Crystal	Space group	Case	Method	Remark	Result
amorphous In-Zn oxide (In:Zn = 1:1)	-	In atom (neighbours O at 2.12, 2.13, 2.15, 2.20 and 2.23 Å; nearest metal Zn at 3.11 Å; 3.04 Å from the defect) at interstitial H (charge +1; as a hydroxyl; nearest metals In at 2.6 Å, Zn at 2.6 Å, In at 2.7 Å, In at 2.9 Å and In at 3.0 Å)	HSE06 ΔSCF on r²SCAN geometries	not checked against measurements; a learned potential made the glass; includes a lasting rearrangement of the glass; without the cell's charged background, about 0.2 eV higher per unit of positive charge	ΔEB(In 3d) with respect to the pristine-film In average 0.11 eV
low-density amorphous InGaZnO4 (4.75 g/cm³)	-	In atom (with a share of the trapped electrons; neighbours O at 2.13, 2.20, 2.25 and 2.26 Å; nearest metal Zn at 2.61 Å; 2.6 Å from the defect) at interstitial H (charge -1; as a hydroxyl; nearest metals Zn at 2.3 Å, Ga at 2.3 Å, In at 2.6 Å, In at 2.8 Å and In at 2.8 Å)	HSE06 ΔSCF on r²SCAN geometries	not checked against measurements; a learned potential made the glass; it may ionize in a larger cell; metals trap two of the electrons, and in HSE06 such forms are almost never as stable as charge +1; includes a lasting rearrangement of the glass; without the cell's charged background, about 0.2 eV higher per unit of positive charge	ΔEB(In 3d) with respect to the pristine-film In average -0.83 eV
diamond cubic Si	Fd-3m	In on Si's site next to interstitial C, charge -1, atom: In with 5 Si at 2.54 to 3.06 Å, part of the defect	HSE06 ΔSCF on r²SCAN geometries	such values missed their lab check, which had only other elements; one k-point can split like atoms by about 0.3 eV	In 3d binding energy minus that of indium substituting for silicon in charge state -1 0.48 eV
amorphous mixed oxide of indium, gallium and zinc in the atomic proportions 3:1:2	-	In atom (with a share of the trapped electrons; neighbours O at 2.18, 2.18, 2.25, 2.38 and 2.52 Å; nearest metal Zn at 3.23 Å; 5.09 Å from the defect) at interstitial H (charge -1; as a hydroxyl; nearest metals Ga at 2.5 Å, In at 2.8 Å, Zn at 2.8 Å, Zn at 3.2 Å and Ga at 3.3 Å)	LAK ΔSCF on r²SCAN geometries	not checked against measurements; a learned potential made the glass; it may ionize in a larger cell; metals trap two of the electrons, and in HSE06 such forms are almost never as stable as charge +1; without the cell's charged background, about 0.2 eV higher per unit of positive charge	ΔEB(In 3d) with respect to the pristine-film In average -0.61 eV
amorphous mixed oxide of indium, gallium and zinc in the atomic proportions 2:1:3	-	In atom (neighbours O at 2.12, 2.17, 2.18, 2.19, 2.31, 2.31 and 2.52 Å; nearest metal Zn at 2.94 Å), defect-free, quenched sample 1	LAK ΔSCF on r²SCAN geometries	not checked against measurements; a learned potential made the glass	ΔEB(In 3d) with respect to the pristine-film In average -0.23 eV
amorphous oxide of In and Ga in the atomic ratio 2:1	-	In atom (neighbours O at 2.10, 2.12, 2.13 and 2.23 Å; H at 1.79 Å; nearest metal In at 3.27 Å; 1.79 Å from the defect) at an O vacancy holding one H (charge -1; as H on metal; the missing O was bonded to 2 In and 1 Ga; nearest metals In at 1.8 Å, In at 2.2 Å, Ga at 2.9 Å, Ga at 3.2 Å and Ga at 3.2 Å)	HSE06 ΔSCF on r²SCAN geometries	not checked against measurements; a learned potential made the glass; it may ionize in a larger cell; metals trap two of the electrons, and in HSE06 such forms are almost never as stable as charge +1; without the cell's charged background, about 0.2 eV higher per unit of positive charge	ΔEB(In 3d) with respect to the pristine-film In average 0.19 eV
amorphous mixed oxide of indium, gallium and zinc in the atomic proportions 5:1:3	-	In atom (with a share of the trapped electrons; neighbours O at 2.10, 2.11, 2.28 and 2.30 Å; nearest metal In at 2.80 Å; 2.7 Å from the defect) at interstitial H (charge -1; as a hydroxyl; nearest metals Ga at 2.4 Å, Ga at 2.6 Å, Zn at 2.6 Å, In at 2.7 Å and In at 2.8 Å)	r²SCAN ΔSCF	not checked against measurements; a learned potential made the glass; it may ionize in a larger cell; metals trap two of the electrons, and in HSE06 such forms are almost never as stable as charge +1; includes a lasting rearrangement of the glass; without the cell's charged background, about 0.2 eV higher per unit of positive charge	ΔEB(In 3d) with respect to the pristine-film In average -0.46 eV
amorphous mixed oxide of indium, gallium and zinc in the atomic proportions 2:2:1	-	In atom (with a share of the trapped electrons; neighbours O at 2.15, 2.15, 2.28, 2.40 and 2.59 Å; nearest metal In at 2.90 Å; 2.73 Å from the defect) at interstitial H (charge -1; as a hydroxyl; nearest metals In at 2.6 Å, In at 2.6 Å, In at 2.7 Å, Ga at 2.8 Å and In at 2.8 Å)	LAK ΔSCF on r²SCAN geometries	not checked against measurements; a learned potential made the glass; it may ionize in a larger cell; metals trap two of the electrons, and in HSE06 such forms are almost never as stable as charge +1; without the cell's charged background, about 0.2 eV higher per unit of positive charge	ΔEB(In 3d) with respect to the pristine-film In average -0.94 eV
amorphous mixed oxide of indium, gallium and zinc in the atomic proportions 4:2:3	-	In atom (with a share of the trapped electrons; neighbours O at 2.06, 2.21 and 2.24 Å; nearest metal In at 2.84 Å; 4.22 Å from the defect) at interstitial H (charge -1; as a hydroxyl; nearest metals Zn at 2.4 Å, In at 2.6 Å, In at 2.6 Å, In at 3.0 Å and In at 3.0 Å)	r²SCAN ΔSCF	not checked against measurements; a learned potential made the glass; it may ionize in a larger cell; metals trap two of the electrons, and in HSE06 such forms are almost never as stable as charge +1; includes a lasting rearrangement of the glass; without the cell's charged background, about 0.2 eV higher per unit of positive charge	ΔEB(In 3d) with respect to the pristine-film In average -0.37 eV
amorphous mixed oxide of indium, gallium and zinc in the atomic proportions 10:1:1	-	In atom (with a share of the trapped electrons; neighbours O at 2.11, 2.14, 2.26 and 2.27 Å; nearest metal In at 3.11 Å; 1.75 Å from the defect) at an O vacancy holding one H (charge -1; as H on metal; the missing O was bonded to 4 In; nearest metals In at 1.7 Å, In at 1.9 Å, In at 2.2 Å, In at 3.1 Å and In at 3.7 Å)	HSE06 ΔSCF on r²SCAN geometries	not checked against measurements; a learned potential made the glass; it may ionize in a larger cell; metals trap two of the electrons, and in HSE06 such forms are almost never as stable as charge +1; without the cell's charged background, about 0.2 eV higher per unit of positive charge	ΔEB(In 3d) with respect to the pristine-film In average -0.71 eV
amorphous oxide of In and Zn in the atomic ratio 1:3	-	In atom (with a share of the trapped electrons; neighbours O at 2.17, 2.22, 2.26 and 2.49 Å; nearest metal Zn at 3.07 Å; 3.99 Å from the defect) at interstitial H (charge -1; as a hydroxyl; nearest metals Zn at 2.2 Å, In at 2.4 Å, Zn at 2.5 Å, In at 2.6 Å and Zn at 2.6 Å)	HSE06 ΔSCF on r²SCAN geometries	not checked against measurements; a learned potential made the glass; it may ionize in a larger cell; metals trap two of the electrons, and in HSE06 such forms are almost never as stable as charge +1; includes a lasting rearrangement of the glass; without the cell's charged background, about 0.2 eV higher per unit of positive charge	ΔEB(In 3d) with respect to the pristine-film In average -0.78 eV
amorphous mixed oxide of indium, gallium and zinc in the atomic proportions 1:3:2	-	In atom (neighbours O at 2.08, 2.12, 2.13, 2.16 and 2.28 Å; nearest metal Ga at 3.09 Å; 2.58 Å from the defect) at interstitial H (charge +1; as a hydroxyl; nearest metals Ga at 2.4 Å, Zn at 2.6 Å, In at 2.6 Å, Ga at 2.7 Å and Zn at 2.9 Å)	LAK ΔSCF on r²SCAN geometries	not checked against measurements; a learned potential made the glass; without the cell's charged background, about 0.2 eV higher per unit of positive charge	ΔEB(In 3d) with respect to the pristine-film In average 0.44 eV
In2O3 (amorphous)	-	In atom (neighbours O at 2.03, 2.05, 2.06 and 2.12 Å; nearest metal In at 3.33 Å; 2.32 Å from the defect) at an O vacancy (charge +2; the missing O was bonded to 4 In; nearest metals In at 2.2 Å, In at 2.3 Å, In at 2.3 Å, In at 2.7 Å and In at 3.6 Å)	r²SCAN ΔSCF	not checked against measurements; a learned potential made the glass; includes a lasting rearrangement of the glass; without the cell's charged background, about 0.2 eV higher per unit of positive charge	ΔEB(In 3d) with respect to the pristine-film In average 0.08 eV
amorphous oxide of In and Zn in the atomic ratio 2:1	-	In atom (neighbours O at 2.07, 2.11, 2.13, 2.21, 2.24 and 2.35 Å; nearest metal Zn at 3.06 Å; 2.6 Å from the defect) at interstitial H (charge +1; as a hydroxyl; nearest metals Zn at 2.3 Å, In at 2.6 Å, In at 2.6 Å, Zn at 2.6 Å and In at 2.9 Å)	r²SCAN ΔSCF	not checked against measurements; a learned potential made the glass; without the cell's charged background, about 0.2 eV higher per unit of positive charge	ΔEB(In 3d) with respect to the pristine-film In average -0.22 eV
amorphous mixed oxide of indium, gallium and zinc in the atomic proportions 2:1:1	-	In atom (with a share of the trapped electrons; neighbours O at 2.03, 2.10 and 2.16 Å; nearest metal Zn at 2.67 Å; 1.83 Å from the defect) at an O vacancy (charge 0; the missing O was bonded to 3 In and 1 Zn; nearest metals Zn at 1.7 Å, In at 1.8 Å, In at 2.2 Å, In at 2.6 Å and Zn at 3.5 Å)	LAK ΔSCF on r²SCAN geometries	not checked against measurements; a learned potential made the glass	ΔEB(In 3d) with respect to the pristine-film In average -0.37 eV
a-Al2O3 on a-InGaZn4O7	-	In atom (bonded to 6 O at 2.13 to 2.31 Å; 6.2 Å into the amorphous InGaZn4O7 from the interface) in a stack	PBEsol ΔSCF on HSE06 geometries	atoms' shifts narrowly missed their lab check; one small model of the interface	In 3d binding energy shift relative to the average inside the amorphous InGaZn4O7 -0.24 eV; initial-state In 3d CLS (vs. a-InGaZn4O7 interior average) -0.25 eV; final-state screening component of the In 3d XPS shift from the mean line in the bulk-like region of the amorphous InGaZn4O7 0.01 eV
amorphous mixed oxide of indium, gallium and zinc in the atomic proportions 4:1:1	-	In atom (neighbours O at 2.16, 2.18, 2.32, 2.33 and 2.38 Å; H at 1.75 Å; nearest metal In at 3.20 Å; 1.75 Å from the defect) at interstitial H (charge -1; as H on metal; nearest metals In at 1.7 Å, In at 2.1 Å, In at 3.1 Å, Ga at 3.2 Å and Ga at 3.4 Å)	HSE06 ΔSCF on r²SCAN geometries	not checked against measurements; a learned potential made the glass; usually not the lowest form at this charge; without the cell's charged background, about 0.2 eV higher per unit of positive charge	ΔEB(In 3d) with respect to the pristine-film In average 0.01 eV
amorphous oxide of In and Ga in the atomic ratio 3:1	-	In atom (with a share of the trapped electrons; neighbours O at 2.12, 2.13, 2.14 and 2.34 Å; nearest metal In at 3.00 Å; 1.79 Å from the defect) at an O vacancy (charge 0; the missing O was bonded to 3 In; nearest metals In at 1.8 Å, In at 2.2 Å, In at 2.3 Å, In at 2.8 Å and Ga at 3.8 Å)	HSE06 ΔSCF on r²SCAN geometries	not checked against measurements; a learned potential made the glass	ΔEB(In 3d) with respect to the pristine-film In average -0.28 eV
amorphous In-Ga-Zn oxide (In:Ga:Zn = 1:2:1)	-	In atom (with a share of the trapped electrons; neighbours O at 2.23, 2.24 and 2.33 Å; nearest metal Zn at 3.00 Å; 2.3 Å from the defect) at an O vacancy holding one H (charge -1; as H on metal; the missing O was bonded to 3 In and 1 Ga; nearest metals Ga at 2.3 Å, In at 2.3 Å, In at 2.4 Å, In at 2.5 Å and Zn at 3.1 Å)	r²SCAN ΔSCF	not checked against measurements; a learned potential made the glass; it may ionize in a larger cell; metals trap two of the electrons, and in HSE06 such forms are almost never as stable as charge +1; includes a lasting rearrangement of the glass; without the cell's charged background, about 0.2 eV higher per unit of positive charge	ΔEB(In 3d) with respect to the pristine-film In average -0.64 eV
a-HfO2 on a-In2O3	-	In atom (bonded to 4 O at 2.06 to 2.16 Å; 0.9 Å into the amorphous HfO2 from the interface) in a stack	r²SCAN ΔSCF on HSE06 geometries	atoms' shifts narrowly missed their lab check; one small model of the interface; includes this model's interface dipole	In 3d binding energy shift relative to the average inside the amorphous In2O3 0.28 eV
amorphous In-Zn oxide (In:Zn = 5:1)	-	In atom (with a share of the trapped electrons; neighbours O at 2.16, 2.22, 2.26, 2.26 and 2.34 Å; nearest metal Zn at 3.12 Å; 5.85 Å from the defect) at interstitial H (charge -1; as a hydroxyl; nearest metals In at 2.6 Å, In at 2.7 Å, In at 2.8 Å, In at 2.9 Å and In at 2.9 Å)	r²SCAN ΔSCF	not checked against measurements; a learned potential made the glass; it may ionize in a larger cell; metals trap two of the electrons, and in HSE06 such forms are almost never as stable as charge +1; includes a lasting rearrangement of the glass; without the cell's charged background, about 0.2 eV higher per unit of positive charge	ΔEB(In 3d) with respect to the pristine-film In average -0.52 eV
amorphous mixed oxide of indium, gallium and zinc in the atomic proportions 1:1:2	-	In atom (with a share of the trapped electrons; neighbours O at 2.11, 2.15, 2.42 and 2.63 Å; nearest metal Zn at 2.56 Å; 1.63 Å from the defect) at an O vacancy (charge 0; the missing O was bonded to 1 In and 3 Zn; nearest metals In at 1.6 Å, Zn at 1.8 Å, Zn at 2.3 Å, Zn at 2.4 Å and Ga at 3.6 Å)	HSE06 ΔSCF on r²SCAN geometries	not checked against measurements; a learned potential made the glass	ΔEB(In 3d) with respect to the pristine-film In average -0.12 eV
amorphous oxide of In and Ga in the atomic ratio 1:5	-	In atom (with a share of the trapped electrons; neighbours O at 2.15, 2.15, 2.28 and 2.35 Å; nearest metal In at 2.94 Å; 2.03 Å from the defect) at an O vacancy (charge 0; the missing O was bonded to 2 In and 2 Ga; nearest metals In at 2.0 Å, In at 2.0 Å, Ga at 2.1 Å, Ga at 2.5 Å and Ga at 3.1 Å)	HSE06 ΔSCF on r²SCAN geometries	not checked against measurements; a learned potential made the glass	ΔEB(In 3d) with respect to the pristine-film In average -0.49 eV
a-Al2O3 on a-In3GaZn2O8	-	In atom (bonded to 5 O at 2.06 to 2.27 Å; 3.3 Å from the defect's centre; 6.6 Å into the amorphous In3GaZn2O8 from the interface) at an O vacancy with added 2 H (charge +2; 6.0 Å into the amorphous In3GaZn2O8 from the interface) in a stack	PBEsol ΔSCF on HSE06 geometries	atoms' shifts narrowly missed their lab check; one small model of the interface; includes a wider rearrangement of the stack; the passivant doesn't stay bonded at the defect	EB − ⟨EB⟩ for In 3d (average taken inside the amorphous In3GaZn2O8 without the defect) 0.79 eV; In 3d core-level shift in the initial-state approximation, relative to the average for atoms inside the amorphous In3GaZn2O8 in the absence of the defect 0.88 eV; ΔBE(In 3d), final-state component, w.r.t. avg. BE inside defect-free a-In3GaZn2O8 -0.09 eV
amorphous mixed oxide of indium, gallium and zinc in the atomic proportions 1:3:6	-	In atom (with a share of the trapped electrons; neighbours O at 2.06, 2.11 and 2.41 Å; nearest metal Zn at 2.57 Å; 2.63 Å from the defect) at interstitial H (charge -1; as a hydroxyl; nearest metals Zn at 2.4 Å, Zn at 2.4 Å, In at 2.6 Å, Zn at 2.7 Å and Zn at 2.7 Å)	HSE06 ΔSCF on r²SCAN geometries	not checked against measurements; a learned potential made the glass; metals trap two of the electrons, and in HSE06 such forms are almost never as stable as charge +1; without the cell's charged background, about 0.2 eV higher per unit of positive charge	ΔEB(In 3d) with respect to the pristine-film In average -0.39 eV
amorphous oxide of In and Ga in the atomic ratio 1:1	-	In atom (with a share of the trapped electrons; neighbours O at 2.16, 2.17 and 2.32 Å; nearest metal In at 2.93 Å; 1.85 Å from the defect) at an O vacancy (charge 0; the missing O was bonded to 2 In and 1 Ga; nearest metals In at 1.8 Å, In at 2.3 Å, Ga at 3.0 Å, Ga at 3.1 Å and Ga at 3.3 Å)	HSE06 ΔSCF on r²SCAN geometries	not checked against measurements; a learned potential made the glass	ΔEB(In 3d) with respect to the pristine-film In average -0.51 eV
amorphous In-Ga-Zn oxide (In:Ga:Zn = 3:2:1)	-	In atom (with a share of the trapped electrons; neighbours O at 2.13, 2.21 and 2.46 Å; nearest metal Ga at 2.89 Å; 3.28 Å from the defect) at interstitial H (charge -1; as a hydroxyl; nearest metals Ga at 2.4 Å, Zn at 2.6 Å, In at 2.7 Å, Ga at 2.8 Å and In at 2.9 Å)	HSE06 ΔSCF on r²SCAN geometries	not checked against measurements; a learned potential made the glass; it may ionize in a larger cell; metals trap two of the electrons, and in HSE06 such forms are almost never as stable as charge +1; without the cell's charged background, about 0.2 eV higher per unit of positive charge	ΔEB(In 3d) with respect to the pristine-film In average -0.46 eV
amorphous mixed oxide of indium, gallium and zinc in the atomic proportions 5:1:6	-	In atom (neighbours O at 2.12, 2.15, 2.17 and 2.26 Å; H at 1.85 Å; nearest metal Zn at 3.14 Å; 1.85 Å from the defect) at an O vacancy holding two H (charge 0; as two H on metals; the missing O was bonded to 1 In, 1 Ga and 1 Zn; nearest metals Zn at 1.9 Å, Ga at 1.9 Å, In at 2.3 Å, Zn at 3.4 Å and Zn at 3.5 Å)	LAK ΔSCF on r²SCAN geometries	not checked against measurements; a learned potential made the glass	ΔEB(In 3d) with respect to the pristine-film In average 0.13 eV
amorphous mixed oxide of indium, gallium and zinc in the atomic proportions 3:1:1	-	random atom, defect-free	LAK ΔSCF on r²SCAN geometries	not checked against measurements; a learned potential made the glass	In 3d BE shift vs. the defect-free film's In mean (average of 8 sites) 0.00 eV; lowest In 3d core-level shift among 8 sites, relative to the mean In 3d binding energy of the defect-free film -0.38 eV; In 3d binding energy minus its mean over In atoms in the defect-free film, highest of 8 sites 0.45 eV; 1σ spread of the In 3d core-level binding-energy shift over 8 sites 0.29 eV; In 3d BE shift vs. the defect-free film's In mean (average of the 4 sites with 5 O as bonded neighbors) 0.15 eV; In 3d BE shift vs. the defect-free film's In mean (average of the 4 sites with 6 O as bonded neighbors) -0.14 eV
CuAu-I ordered In0.5Ga0.5As	P-4m2, #115	defect pair of substitutional carbon on the arsenic site and substitutional carbon on the arsenic site, In and Ga in alternate (001) planes (the real alloy is mostly random), charge +2, atom: In with 2 C at 2.64 to 3.11 Å, 2 As at 2.70 to 2.80 Å and 1 In at 3.07 Å, 2.0 Å from the defect	HSE06 ΔSCF on r²SCAN geometries	such values missed their lab check, which had only other elements; one k-point can split like atoms by about 0.3 eV	In 3d core-electron binding energy shift (ΔCEBE) relative to the pristine lattice 0.81 eV
rutile SnO2	P4_2/mnm, #136	defect pair of substitutional antimony on the tin site and substitutional indium on the tin site, charge 0, atom: In with 6 O at 2.11 to 2.19 Å, part of the defect	r²SCAN ΔSCF	such values missed their lab check, which had only other elements	In 3d binding energy minus that of indium substituting for tin in charge state -1 0.52 eV; initial-state term of ΔEB(In 3d) (reference: In on the Sn site, defect charge -1) 0.53 eV; final-state contribution to the In 3d core-level shift relative to In on the Sn site in charge state -1 -0.01 eV
epitaxial In0.5Ga0.5As constrained to the in-plane lattice of its InP(001) substrate	-	In atom (bonded to 4 P at 2.55 to 2.56 Å; 6.7 Å into the InP from the interface) in a stack	PBEsol ΔSCF on HSE06 geometries	atoms' shifts narrowly missed their lab check; one small model of the interface; the alloy is an ordered stand-in; includes this model's interface dipole	core-level shift (CLS) of In 3d from its mean binding energy at interior sites of the In0.5Ga0.5As 0.13 eV; initial-state component of the indium 3d chemical shift from the mean peak position inside the In0.5Ga0.5As 0.05 eV; total minus initial-state In 3d core-level shift (both relative to the mean line inside the In0.5Ga0.5As) 0.08 eV